Task: estimate the r2SCAN + T-matrix result for S_Si in diamond cubic Si in Fd-3m (charge state +2) (remark: not checked against measurements).
Answer: resonant phonon-scattering frequency 7.6 THz

Task: estimate the r2SCAN + T-matrix result for Sc on Si's site in 4H-SiC in P63mc (4H polytype, quasi-cubic (k) Si site, charge -1) (remark: not checked against measurements; the defect's scattering is probably a little low; a weak resonance can come from the cell's size).
Answer: resonant phonon-scattering frequency 5.5 THz

Task: estimate the PBEsol (partly with r2SCAN force constants) + T-matrix result for Mg_i in cubic diamond (C) (uncharged) (remark: not checked against measurements; from a small supercell, whose images affect the defect strongly).
Answer: resonant phonon-scattering frequency 7.6 THz

Q: What does r2SCAN + T-matrix give for Hf_Al in corundum (Al2O3) (charge-neutral, 1 unpaired spin) (remark: not checked against measurements; leaves out scattering by the defect's spin or reorientation)?
A: The resonant phonon-scattering frequency is 3.3 THz.